H at an interstitial site near the interface between (001)-oriented bixbyite In₂O₃ and an amorphous Al₂O₃ overlayer, 2.1 Å on the In₂O₃ (bixbyite) side of interface 1, bonded to 1 oxygen at charge +1 but to 1 indium at charge -1 by HISS (remark: one site in one model; a metastable level in HSE06; not converged with the cell's size; the same calculation in HSE06 missed its lab check) -> transition level above valence band of bixbyite In2O3 (0/-1) 2.67 eV